{"formula": "clean Co(0001)", "case": "surface Co atom (bonded to 9 Co, and to C of the adsorbate; 0.1 Å above the adsorbate-free surface's top heavy atom; one of 3 alike) beside reacted GaEt3 (split into C4H10Ga (on Co) and C2H5 (on Co)), coverage 1.19 per nm²", "xc": "r2SCAN+rVV10", "remark": "other products may be lower", "shortest Co–Co bond [Å]": 2.42, "upper end of the Co–Co bond-length range [Å]": 2.51, "bond length between surface Co and adsorbate C [Å]": 2.17}